DFT results

TaV₂Ru(110) surface [F-43m], 6.5 Å thick film / TM / density of states within about 0.2 eV of the Fermi level 1.226 states/eV per atom
PtNiZn₃(001) surface [C2/c], 8.6 Å thick film / LDA / density of states within about 0.2 eV of the Fermi level 0.400 states/eV per atom